Computed values

We ran r²SCAN on Se substituting for B in Mg3BN3 (P63/mmc) (12.5% Se) and found that its unit-cell parameter a is 3.549 angstrom, its c-axis lattice parameter is 16.13 angstrom, its average distance from the impurity site to the 2 nearest atoms is 1.779 angstrom and its per-atom volume change ΔV/V0 is 1.519 %.
When Rh substituting for Ti in C54 TiSi2 (Fddd) (25% Rh) is calculated with r²SCAN, the unit-cell parameter a is 4.652 angstrom, the lattice parameter b is 8.343 angstrom, the c-axis lattice parameter is 8.505 angstrom, the average distance from the impurity site to the 10 nearest atoms is 2.702 angstrom and the per-atom volume change ΔV/V0 is -1.512 %.
We ran r²SCAN on In1 La1 Pd1 Pt1 (P-6m2) and found that its unit-cell parameter a is 4.644 angstrom and its c-axis lattice parameter is 9.461 angstrom.
We ran r²SCAN on Nb substituting for W in B2 WMo (Pm-3m) (1 in 16) and found that its unit-cell parameter a is 3.163 angstrom, its average distance from the impurity site to the 8 nearest atoms is 2.756 angstrom and its per-atom volume change ΔV/V0 is 0.382 %.
When a magnesium dopant on a tin site in fluorite-type PtSn2 (1 in every 16 substituted) is calculated with r²SCAN, the unit-cell parameter a is 6.446 angstrom, the average distance from the impurity site to the 4 nearest atoms is 2.801 angstrom and the per-atom volume change ΔV/V0 is -1.711 %.
We ran r²SCAN on Mg1 Pd6 Sc1 (P4/mmm) and found that its unit-cell parameter a is 3.959 angstrom, its c-axis lattice parameter is 7.888 angstrom, its ρ_calc is 9.505 g/cm³, its mean NN distance is 2.790 angstrom and its Pd–neighbour distance averaged over the 12 closest atoms is 2.796 angstrom.
We ran r²SCAN on a silver dopant on a palladium site (site 1 of 4) in Pd9 Pt1 Zn2 (P4/mmm) (1 in every 36 substituted) and found that its unit-cell parameter a is 3.883 angstrom, its c-axis lattice parameter is 11.71 angstrom, its average distance from the impurity site to the 12 nearest atoms is 2.793 angstrom and its per-atom volume change ΔV/V0 is 0.312 %.
We ran r²SCAN on Ba4ScBi3O12 (Im-3m) and found that its unit-cell parameter a is 8.571 angstrom.